Calculated properties

monoclinic TiMoN2 (C2/m, No. 12), +1.6% equibiaxial strain in (100)
functional: r2SCAN
near-Fermi-level density of states (DOS, window half-width ≈ 0.4 eV): 0.358 states/eV per atom
energy relative to the unstrained structure: 10.10 meV atom⁻¹
average in-plane stress (tensile positive): 10.39 GPa

cubic NiAs2
functional: PBEsol
near-Fermi-level density of states (DOS, window half-width ≈ 0.4 eV): 0.311 states/eV per atom

trigonal NbSiC2 (P3m1, No. 156)
functional: PBE
near-Fermi-level density of states (DOS, window half-width ≈ 0.4 eV): 0.415 states/eV per atom

monoclinic Mo3Si3C5 (Cm, No. 8), with the lattice vectors of Nb3Si3C5
functional: PBE
near-Fermi-level density of states (DOS, window half-width ≈ 0.4 eV): 0.360 states/eV per atom

tetragonal RuCoAl2 (P4mm, No. 99)
functional: revTPSS
near-Fermi-level density of states (DOS, window half-width ≈ 0.4 eV): 0.565 states/eV per atom

monoclinic In6Al2N7Sb (Cm, No. 8)
functional: PBE
remark: doubtful
near-Fermi-level density of states (DOS, window half-width ≈ 0.4 eV): 0.095 states/eV per atom

PbSiGe2 (P3m1)
functional: PBE
near-Fermi-level density of states (DOS, window half-width ≈ 0.4 eV): 0.167 states/eV per atom

orthorhombic Co2NiSi6 (Cmmm, No. 65)
functional: PBE
near-Fermi-level density of states (DOS, window half-width ≈ 0.4 eV): 0.257 states/eV per atom

monoclinic HfTaTiVSi8 (Cm, No. 8), +2% axial strain along [010] at fixed cross-section
functional: PBE
near-Fermi-level density of states (DOS, window half-width ≈ 0.4 eV): 0.466 states/eV per atom

trigonal Ge3Ta5C5Sn3 (P3m1, No. 156), P = 4 GPa
functional: rev-vdW-DF2
near-Fermi-level density of states (DOS, window half-width ≈ 0.4 eV): 0.527 states/eV per atom

Bi (P4/nmm)
functional: PBE
near-Fermi-level density of states (DOS, window half-width ≈ 0.4 eV): 0.593 states/eV per atom

hexagonal MgCo6Ga6 (P6/mmm, No. 191)
functional: PBE
near-Fermi-level density of states (DOS, window half-width ≈ 0.4 eV): 0.941 states/eV per atom
spin polarization near the Fermi level: -53.04 %
largest local spin magnetic moment μ_spin: 0.615 μ_B

B2 MnAu (Pm-3m, No. 221), biaxially strained by +3% in the (111) plane, cell otherwise fixed
functional: WC
near-Fermi-level density of states (DOS, window half-width ≈ 0.4 eV): 0.592 states/eV per atom
largest local spin magnetic moment μ_spin: 4.024 μ_B
experimental value: unstrained MnAu (distorted CsCl type, P4/mmm): ordered moment = 3.5 μB (for Mn)

trigonal Hf6CN5 (P-3m1, No. 164), +1% axial strain in the [1-100] direction
functional: PBEsol
near-Fermi-level density of states (DOS, window half-width ≈ 0.4 eV): 0.271 states/eV per atom
energy relative to the unstrained structure: 1.323 meV atom⁻¹
uniaxial stress (tension positive): 3.847 GPa

rhombohedral Ta6NbC7 (R-3m, No. 166), P = 3 GPa
functional: PBEsol
near-Fermi-level density of states (DOS, window half-width ≈ 0.4 eV): 0.310 states/eV per atom

monoclinic SbGaPAs (Pm, No. 6)
functional: PBE
near-Fermi-level density of states (DOS, window half-width ≈ 0.4 eV): 0.201 states/eV per atom